DFT results

Formula & Case & Method & Remark & Thermochemical onset at 0 K [eV] \\
\hline
gas-phase dissociative ionization e⁻ + SiH2(OtBu) → SiH2⁺ + OtBu + 2 e⁻ & - & ωB97M-V//ωB97X-D3(BJ) & not checked against measurements & 12.68 \\
gas-phase dissociative ionization e⁻ + Ti(OiPr)4 → Ti(OiPr)3 + OiPr⁺ (rearranged) + 2 e⁻ & - & PBE0-D3(BJ)//ωB97X-D3(BJ) & not checked against measurements & 9.65 \\
the gas-phase ion-pair formation e⁻ + Si2H5(NiPr2) → NiPr2⁺ (rearranged) + Si2H5⁻ + e⁻ & parent molecule: (diisopropylamino)disilane & B2GP-PLYP-D3(BJ)//ωB97X-D3(BJ) & not checked against measurements & 6.99 \\
gas-phase dissociative ionization e⁻ + MoF5(NHtBu) → MoF4(NHtBu) + F⁺ + 2 e⁻ & - & B2GP-PLYP-D3(BJ)//ωB97X-D3(BJ) & not checked against measurements & 20.72 \\
gas-phase dissociative electron attachment e⁻ + Hf(vinyl)(OMe)3 → Hf(OMe)3⁻ + C2H3 & - & ωB97M-V//ωB97X-D3(BJ) & not checked against measurements & 3.45 \\
gas-phase dissociative electron attachment e⁻ + styrene → C8H7 (SMILES [CH]=Cc1ccccc1) + H⁻ & - & ωB97M-V//ωB97X-D3(BJ) & not checked against measurements & 3.97 \\
SnBr⁺ formation from gas-phase SnOBr (e⁻ + SnOBr → SnBr⁺ + O + 2e⁻) & - & ωB97M-V//ωB97X-D3(BJ) & not checked against measurements & 10.45 \\
process e⁻ + CF3CH2OCF2CHF2 → CF3CH2OCF2⁻ + CHF2 (DEA, gas phase) & parent molecule: 1,1,2,2-tetrafluoroethyl 2,2,2-trifluoroethyl ether & B2GP-PLYP-D3(BJ)//ωB97X-D3(BJ) & not checked against measurements & 2.21 \\